r²SCAN run on Fe₅GeB₂ (space group I4/mcm) finished: net magnetic moment μ = 1.46 μB/atom
r2SCAN+rVV10 run on SnSb₂Te₃ (space group P-3m1) finished: net magnetic moment μ = 0.00 μB/atom
r²SCAN run on RbLaSiS4 (space group Pnma) finished: net magnetic moment μ = 0.00 μB/atom
r²SCAN run on NaTbP₂S₆ (space group P-1) (remark: 4f moments left out) finished: net magnetic moment μ = 0.00 μB/atom